When an O atom (bonded to 2 In, 1 Ga and 1 Zn; 3.01 Å from the defect) at interstitial H (charge +1; as a hydroxyl; nearest metals Zn at 2.4 Å, Ga at 2.6 Å, Ga at 2.6 Å, In at 3.1 Å and Zn at 3.2 Å) in amorphous InGaZnO4 with a low mass density of 5.53 g cm⁻³ is calculated with HSE06 on r²SCAN geometries (remark: such values missed their lab check; a learned potential made the glass), the NQCC C_Q for ¹⁷O is 3.19 MHz.